{"compound": "Cu7Ag", "space_group": "Pmmm", "method": "r²SCAN", "theoretical band gap [eV]": 0.00}
{"compound": "Sr3Sc4O9", "space_group": "R3", "method": "HSE", "theoretical band gap [eV]": 5.13}